DFT results

We ran AM05 on a neutral hafnium vacancy (17-fold site) in monoclinic Hf3Cu6Ga5 (C2/m, #12) (vs. pure elements, 28 atoms/cell) (remark: doubtful: it includes the strain energy of another functional's geometry) and found that its formation energy is 3.16 eV. We ran DFT-HSE06 on a neutral aluminum antisite on the boron site in tetragonal AlB4N5 (I-4, #82) (vs. pure elements, 30 atoms/cell) and found that its formation energy is 1.35 eV. We ran N12 on a neutral tellurium vacancy (next to 3 Ga) in tetragonal CuGa5Te8 (P-42m, #111) (vs. pure elements, 28 atoms/cell) (remark: doubtful: it includes the strain energy of another functional's geometry) and found that its formation energy is 2.39 eV. When a neutral strontium vacancy in tetragonal Sr2AuCu3Sn4 (P-4m2, #115) (vs. pure elements, 30 atoms/cell) is calculated with DFT-HSE06 (remark: doubtful: it includes the strain energy of another functional's geometry), the formation energy is 3.40 eV. We ran r2SCAN+D3(BJ)-ATM on a neutral magnesium antisite on the gallium site (site 2 of 2) in tetragonal Mg3Ga2Si3N8 (P-4, #81) (vs. pure elements, 32 atoms/cell) (remark: doubtful: it includes the strain energy of another functional's geometry) and found that its formation energy is 0.52 eV. We ran optPBE-vdW on neutral oxygen in an interstitial position in orthorhombic Ba4Ni (Fdd2, #43) (30-site supercell, μ_Ni at the Ni-rich limit) (remark: doubtful: it includes the strain energy of another functional's geometry) and found that its formation energy is -4.16 eV. We ran r2SCAN-L on a neutral phosphorus vacancy (9-fold site) in hexagonal CaRu6P4 (P-6m2, #187) (vs. pure elements, 33 atoms/cell) (remark: doubtful: it includes the strain energy of another functional's geometry) and found that its formation energy is 4.60 eV. When a neutral magnesium antisite on the tin site in tetragonal MgYSn2 (P4/mmm, #123) (vs. pure elements, 32 atoms/cell) is calculated with DFT-PBEsol, the formation energy is 0.39 eV.